First-principles data

| crystal | symmetry | case | functional | electron-phonon resistivity at 300 K [μΩ·cm] |
|---|---|---|---|---|
| V4SiC2S | P-6m2 | on the lattice of Ti4SiC2S | DFT (r2SCAN) | 74.9 |
| rhombohedral N2W3 | R-3c | - | DFT-PBEsol | 74.8 |
| tetragonal Ag3BaLu2 | P4/mmm | - | DFT-PBEsol | 22.3 |
| rhombohedral AuCuGaLa | R3m | at the lattice parameters of LaNiCuGa | DFT-PBEsol | 48.7 |
| Ti2TaNbRu4 | P4/mmm | - | DFT-PBEsol | 50.1 |
| orthorhombic C3OTi4 | Cmmm | - | DFT (r2SCAN) | 16.3 |
| trigonal Al8Ca3La | P3m1 | - | DFT (r2SCAN) | 30.8 |
| tetragonal Ge2Ir2Sr | I4/mmm | - | DFT-PBEsol | 18.0 |